AlN3Sc2, thin film exposing the (100) face, ~11 Å thick ({211} of the parent cubic lattice), outermost Sc replaced by In | HSE06 | theoretical band gap: 0.00 eV
rhombohedral Au6Ba2GaZn (R-3m, no. 166) | N12 | theoretical band gap: 0.00 eV
tetragonal Co4Ge6Mn (001) surface (I-42m, no. 121), 4.3 Å thin film | PBEsol+SOC | theoretical band gap: 0.00 eV
cubic HfIrMoZr (110) surface (F-43m, no. 216), 4.6 Å thin film | HSEsol+SOC | theoretical band gap: 0.00 eV
Ti2NbAl3 (P-3m1) | HSE06 | theoretical band gap: 0.00 eV
monoclinic HfO4V (001) surface (P2_1/c, no. 14), 9.7 Å thin film | HSE06 | theoretical band gap: 2.28 eV
tetragonal Pt (110) surface (I4/mmm, no. 139), 11.9 Å thin film | OFR2 | theoretical band gap: 0.00 eV; vs experiment: bulk Pt (phase not stated): band gap = 0 eV (a metal, no gap)
Rh2AgSn2 (P4/mbm), (100) surface, 11.3 Å film | AM05 | theoretical band gap: 0.00 eV
tetragonal AuHfIn (110) surface (I4/mmm, no. 139), 9.5 Å thin film | PBEsol | theoretical band gap: 0.00 eV
cubic O3PbSi (Pm-3m, no. 221) | MS2 | theoretical band gap: 1.80 eV
orthorhombic ClScSe (Pmmn, no. 59), ultrathin sheet, 1 ML | EV93 | theoretical band gap: 1.72 eV
orthorhombic N3Sc2Y (100) surface (Pmmn, no. 59), 8.1 Å thin film | HSE06 | theoretical band gap: 0.73 eV
Cs2AsPS6 (Imm2) | MS1 | theoretical band gap: 1.94 eV
rhombohedral C3NbTa2W (11-20) surface (R3m, no. 160), 7.7 Å thin film | vdW-DF-cx | theoretical band gap: 0.00 eV
tetragonal AgCa5Pd4 (110) surface (P4/mmm, no. 123), 5.0 Å thin film | PBEsol | theoretical band gap: 0.00 eV
Bi7La3, thin film exposing the (010) face, slab thickness of about 13 Å | HSE06 | theoretical band gap: 0.00 eV
TiAlBr6 (R-3) | r2SCAN | theoretical band gap: 0.00 eV
monoclinic KNaS6Ta2 (Cm, no. 8) | Hartree-Fock | theoretical band gap: 6.47 eV
La2NiZnO6 (R-3), (11-20) surface, 8.2 Å film | HSE06 | theoretical band gap: 1.64 eV
monoclinic Pb7Se6Te (C2/m, no. 12) | HSE06 | theoretical band gap: 0.78 eV
trigonal GeO6WZn (P-31c, no. 163) | GW (G0W0@r²SCAN) | theoretical band gap: 3.81 eV
CsAgBr2, (100) film, about 10 Å thick, with Cu for the outermost Ag | PBEsol | theoretical band gap: 1.81 eV
Cu2InSeS2 (Cc), (010) surface, 17.4 Å film | PBEsol | theoretical band gap: 0.00 eV
hexagonal As2CoHfY (11-20) surface (P6_3mc, no. 186), 8.0 Å thin film | HSE06 | theoretical band gap: 0.21 eV